With r²SCAN, we obtain for InAu7O4 (C2/m) (remark: doubtful) an effective mass of electrons of 0.38 m0.
With PBE, we obtain for PbSnO3 (Amm2) an effective mass of electrons of 0.26 m0.
With r2SCAN+D3(BJ), we obtain for BGaP2 (R3m) (-0.8% equibiaxial strain in (0001)) an effective mass of electrons of 0.31 m0.
With WC, we obtain for Al4AsP3 (Pm) (remark: doubtful) an effective mass of electrons of 0.32 m0.
With revPBE, we obtain for LaYLu2O6 (Pm) (-1% uniaxial strain along [100]) an effective mass of electrons of 0.64 m0.
Calculations on a sheet of WMoS4 (-1% uniaxial strain in its plane, at right angles to a shortest lattice vector) with PBE yield an effective mass of electrons of 0.40 m0.
Calculations on AlO6Sc3 (R3) with PBE (remark: doubtful) yield an effective mass of electrons of 2.67 m0.
With r²SCAN, we obtain for Ag2N2Th (P-3) (under 6 GPa pressure) an effective mass of electrons of 0.51 m0.
With PBEsol, we obtain for Nb2O7Pb2 (Fd-3m) an effective mass of electrons of 0.90 m0.
Calculations on C2K2Pd (P-3m1) with PBE yield an effective mass of electrons of 0.37 m0.
Calculations on BaS2 (C2/c) (+6.75% shear strain between [100] and [010]) with r²SCAN (remark: doubtful) yield an effective mass of electrons of 0.47 m0.
With LDA, we obtain for Al2BaHfO6 (P4/mmm) an effective mass of electrons of 0.54 m0.
With PBE, we obtain for beta-sodium disulfide (+3% equibiaxial strain in (11-20)) an effective mass of electrons of 0.45 m0.
Calculations on InN6Sc2Y3 (Cm) (sheared by +1.5% between the [100] and [010] axes) with RPBE (remark: doubtful) yield an effective mass of electrons of 0.34 m0.
With r²SCAN, we obtain for magnesium telluride (MgTe) (P63mc) (under 1.5 GPa pressure) an effective mass of electrons of 0.20 m0.
Calculations on Nb2S5 (C2) with PBE yield an effective mass of electrons of 2.12 m0.
With LDA, we obtain for a sheet of WS2 (remark: doubtful) an effective mass of electrons of 0.31 m0.
With mBJ, we obtain for BiCuILu (P3m1) (remark: doubtful: the gap is so narrow that the bands may be inverted) an effective mass of electrons of 0.16 m0.
With r²SCAN, we obtain for GeS3SeSn (P1) (+3% (001) biaxial strain, out-of-plane dimension fixed) an effective mass of electrons of 0.44 m0.
Calculations on AlIn3P4 (P-43m) (lattice fixed to that of AlIn3As4) with PBE yield an effective mass of electrons of 0.03 m0.
With r²SCAN, we obtain for a sheet of Hf3S5Se (+1.5% biaxial strain in its plane) an effective mass of electrons of 0.48 m0.
Calculations on Pb3SnTe4 (P4/mmm) (-1.2% equibiaxial strain in (001)) with AM05 yield an effective mass of electrons of 0.12 m0.
With PBE, we obtain for AlGaIn2O6 (Cm) an effective mass of electrons of 0.22 m0.
Calculations on Li2CuTeS3I (Cm) (-1% biaxial strain in the (010) plane) with GLLB-SC yield an effective mass of electrons of 0.39 m0.